Within rev-vdW-DF2, the reaction Ti(N(CH3)2)2Cl2* → Ti(CH3NCH2)(N(CH3)2)Cl2* + H* on Si/Ti-terminated C54-TiSi2(131) (axes a < b < c) (remark: the barrier may be too low, as DFT didn't follow the whole path; it probably has a faster way to split) is found to have a TS C···H distance (bond cleavage) of 2.03 Å, a magnitude of the imaginary vibrational wavenumber at the saddle point, slab kept rigid of 463 1/cm, a q_Bader(ads) at the TS of -1.18 e and a ZPE correction to Ea,fwd of -0.19 eV.
Within rev-vdW-DF2, the reaction CH3CHCH2N(CH3)CH3* → CH3CHCHN(CH3)CH3* + H* on Al-terminated Ni2Al3(10-11) is found to have a TS C···H distance (bond cleavage) of 1.79 Å, a magnitude of the imaginary vibrational wavenumber at the saddle point, slab kept rigid of 362 1/cm, a q_Bader(ads) at the TS of -0.83 e and a ZPE correction to Ea,fwd of -0.18 eV.
Within rev-vdW-DF2, dissociation of adsorbed CH3CH2CH3 into CH3CHCH3* and H* on Al-terminated NiAl(100) is found to have a TS C···H distance (bond cleavage) of 1.53 Å, a magnitude of the imaginary vibrational wavenumber at the saddle point, slab kept rigid of 1229 1/cm, a q_Bader(ads) at the TS of -0.81 e and a ZPE correction to Ea,fwd of -0.18 eV.
the dissociation of Nb(CH3)3Cl2* into Nb(CH2)(CH3)2Cl2* and H* on the Si-terminated NbSi2(10-12) surface precovered with 13.7 Si atoms/nm² (surface cell area 1.53 nm²) was studied in rev-vdW-DF2 (remark: the layer has a lower arrangement that the search missed), where its TS C···H distance (bond cleavage) equals 1.82 Å, its magnitude of the imaginary vibrational wavenumber at the saddle point, slab kept rigid equals 226 1/cm, its q_Bader(ads) at the TS equals -1.02 e and its ZPE correction to Ea,fwd equals -0.16 eV.
Within rev-vdW-DF2, the Langmuir–Hinshelwood step acac(ad) + O(ad) → CH3C(O)CHC(CH2)O(ad) + OH(ad) on Ir(100) (acac: acetylacetonate) is found to have a TS C···H distance (bond cleavage) of 1.40 Å, a r(H···O) of the newly forming bond in the transition structure of 1.20 Å, a magnitude of the imaginary vibrational wavenumber at the saddle point, slab kept rigid of 1154 1/cm, a q_Bader(ads) at the TS of -1.26 e and a ZPE correction to Ea,fwd of -0.12 eV.
Within rev-vdW-DF2, the reaction Ni(Me-amd)2* → Ni(CH3NC(CH3)NCH2)(Me-amd)* + H* on Ni/Si-terminated NiSi(111) precovered with 3.9 I per nm² (1.54 nm² cell, Me-amd: N,N'-dimethylacetamidinate) (remark: the barrier may be far too high, as the path may not begin at the reactant's lowest pose; the layer rearranges into a higher form than its reference, and a lower one may exist) is found to have a TS C···H distance (bond cleavage) of 1.67 Å, a magnitude of the imaginary vibrational wavenumber at the saddle point, slab kept rigid of 874 1/cm, a q_Bader(ads) at the TS of -1.54 e and a ZPE correction to Ea,fwd of -0.15 eV.
Within rev-vdW-DF2, the reaction Ni(CH2CHCH2)(Cp)* → Ni(CH2CHCH)(Cp)* + H* on Ni-terminated δ-Ni2Si(100) (axes b < a < c) precovered with 5.7 CH3 per nm² (surface cell area 1.05 nm²) (remark: the layer rearranges into a higher form than its reference, and a lower one may exist) is found to have a TS C···H distance (bond cleavage) of 1.83 Å, a magnitude of the imaginary vibrational wavenumber at the saddle point, slab kept rigid of 715 1/cm, a q_Bader(ads) at the TS of -0.35 e and a ZPE correction to Ea,fwd of -0.19 eV.